Computed values

zircon-type ZrSiO4, Mg atom occupying a Zr lattice site | r2SCAN | Bader charge of the Mg atom (defect charge 0): 1.79 e | Bader charge of the Mg atom (defect charge -2): 1.80 e
adsorbate-free AlN(11-20), reaction Mg (adatom) + Al (top layer) → Mg (top layer) + Al (adatom) (incorporation of an adatom), 1.07 nm² supercell | r2SCAN+rVV10 | Bader charge of the Mg atom (as an adatom): 0.73 e | Bader charge of the Mg atom (in the top layer): 1.70 e
alpha-Si3N4 in P31c, No. 159, Mg interstitial | r2SCAN | Bader charge of the Mg atom (defect charge +2): 1.75 e | Bader charge of the Mg atom (defect charge 0): 1.73 e
hafnium zirconium oxide HfZrO4 in P21, No. 4, Mg atom occupying a Zr lattice site, atomically ordered alloy | r2SCAN | Bader charge of the Mg atom (defect charge 0): 1.77 e | Bader charge of the Mg atom (defect charge -2): 1.78 e
cristobalite-like GeSe2 in I-42d, No. 122, Mg atom occupying a Ge lattice site | r2SCAN+rVV10 | Bader charge of the Mg atom (defect charge 0): 1.65 e | Bader charge of the Mg atom (defect charge -2): 1.63 e
zinc blende GeSi, Mg atom occupying a Si lattice site | r2SCAN (remark: this charge state isn't settled) | Bader charge of the Mg atom (defect charge 0): 1.50 e
c-In2O3, Mg interstitial | r2SCAN | Bader charge of the Mg atom (defect charge +2): 1.73 e
MgF2 surface with (110) orientation, top Mg atom (originally bonded to 5 F) carrying 1 NMe2 (the surface has 1 F fewer), 1.58 nm² supercell | r2SCAN+rVV10 | Bader charge of the Mg atom: 1.78 e | total Bader charge of the ligands: -0.83 e | outward displacement of the Mg atom: 0.15 Å | length of the Mg atom's shortest bond to the surface: 2.03 Å | number of the Mg atom's remaining bonds to the surface: 5
N-adatom 2×2 surface of GaN(0001), covered with H, neutral Mg atom on Ga's site, 1.05 nm² supercell | r2SCAN+rVV10 (remark: includes a rearrangement of the surface; the polar slab has an unscreened field) | Bader charge of the Mg atom (in the top atomic layer (a covered site)): 1.68 e